Simulation summary

We ran r2SCAN on SrCu (Pnma, #62) and found that its density of electronic states at εF is 0.54 per eV per atom. We ran r2SCAN on SrPtAl (Pbcm, #57) and found that its stiffness matrix element C11 is 84.1 GPa, its stiffness matrix element C12 is 61.4 GPa, its stiffness matrix element C13 is 34.6 GPa, its stiffness matrix element C22 is 118 GPa, its stiffness matrix element C23 is 72.0 GPa and its stiffness matrix element C33 is 109 GPa.